TaCu2Zn3 in P4/mmm; PBEsol; resistivity times mean free path, ρλ (in the basal plane) 8.758 10⁻¹⁶ Ω m²; resistivity times mean free path, ρλ (along c) 14.16 10⁻¹⁶ Ω m²; Poisson's ratio (Hill average) 0.333; longitudinal speed of sound in a polycrystal 4.651 km/s; transverse speed of sound in a polycrystal 2.329 km/s; elastic Debye temperature 327.9 K
Ga-III in I4/mmm; PBEsol; resistivity times mean free path, ρλ (in the basal plane) 5.613 10⁻¹⁶ Ω m²; resistivity times mean free path, ρλ (along c) 5.110 10⁻¹⁶ Ω m²
RuPd in R-3m; r2SCAN; resistivity times mean free path, ρλ (in the basal plane) 4.838 10⁻¹⁶ Ω m²; resistivity times mean free path, ρλ (along c) 4.497 10⁻¹⁶ Ω m²
body-centered cubic V, under uniaxial strain of +1.5% in the [111] direction, other dimensions fixed; PBEsol; resistivity times mean free path, ρλ (in the basal plane) 3.430 10⁻¹⁶ Ω m²; resistivity times mean free path, ρλ (along c) 3.347 10⁻¹⁶ Ω m²; energy relative to the unstrained cell 2.147 meV/atom; uniaxial stress, positive in tension 3.461 GPa
NbVW2 in P4/mmm; r2SCAN; resistivity times mean free path, ρλ (in the basal plane) 6.267 10⁻¹⁶ Ω m²; resistivity times mean free path, ρλ (along c) 7.022 10⁻¹⁶ Ω m²
SrCu2Cd in R-3m; r2SCAN; resistivity times mean free path, ρλ (in the basal plane) 10.08 10⁻¹⁶ Ω m²
MoRu2Ni in P-6m2, at 4.5 GPa; PBEsol; resistivity times mean free path, ρλ (in the basal plane) 5.332 10⁻¹⁶ Ω m²; resistivity times mean free path, ρλ (along c) 6.189 10⁻¹⁶ Ω m²
SrAgCuSi2 in I-4m2; PBEsol; resistivity times mean free path, ρλ (in the basal plane) 15.43 10⁻¹⁶ Ω m²; resistivity times mean free path, ρλ (along c) 10.81 10⁻¹⁶ Ω m²; Poisson's ratio (Hill average) 0.257; longitudinal speed of sound in a polycrystal 5.250 km/s; transverse speed of sound in a polycrystal 3.001 km/s; elastic Debye temperature 377.2 K
BaSrAuGe in R3m, at the lattice parameters of BaSrCuGe; PBEsol; resistivity times mean free path, ρλ (in the basal plane) 19.58 10⁻¹⁶ Ω m²; resistivity times mean free path, ρλ (along c) 47.39 10⁻¹⁶ Ω m²
LaTiN2 in R-3m; r2SCAN; resistivity times mean free path, ρλ (in the basal plane) 12.68 10⁻¹⁶ Ω m²; resistivity times mean free path, ρλ (along c) 12.32 10⁻¹⁶ Ω m²
SrCa in R-3m; SOGGA11; resistivity times mean free path, ρλ (in the basal plane) 14.63 10⁻¹⁶ Ω m²; resistivity times mean free path, ρλ (along c) 14.58 10⁻¹⁶ Ω m²
AuAs in I4/mmm, at the lattice parameters of AuSb; PBEsol; resistivity times mean free path, ρλ (in the basal plane) 8.164 10⁻¹⁶ Ω m²; resistivity times mean free path, ρλ (along c) 14.09 10⁻¹⁶ Ω m²
face-centered cubic Au, ε_[001] = -3%, uniaxial; r2SCAN; resistivity times mean free path, ρλ (in the basal plane) 8.433 10⁻¹⁶ Ω m²; resistivity times mean free path, ρλ (along c) 8.607 10⁻¹⁶ Ω m²
LaLiAuAg in R3m; r2SCAN; resistivity times mean free path, ρλ (in the basal plane) 16.53 10⁻¹⁶ Ω m²; resistivity times mean free path, ρλ (along c) 19.19 10⁻¹⁶ Ω m²
Pd2Cu3In in P-62m; PBEsol; resistivity times mean free path, ρλ (in the basal plane) 8.979 10⁻¹⁶ Ω m²; resistivity times mean free path, ρλ (along c) 7.792 10⁻¹⁶ Ω m²; Poisson's ratio (Hill average) 0.348; longitudinal speed of sound in a polycrystal 4.410 km/s; transverse speed of sound in a polycrystal 2.127 km/s; elastic Debye temperature 294.7 K
bcc Nb, under biaxial strain of -1% in the (001) plane; PBEsol; resistivity times mean free path, ρλ (in the basal plane) 3.774 10⁻¹⁶ Ω m²; resistivity times mean free path, ρλ (along c) 3.844 10⁻¹⁶ Ω m²; energy relative to the unstrained cell 2.955 meV/atom; mean in-plane stress, positive in tension -2.706 GPa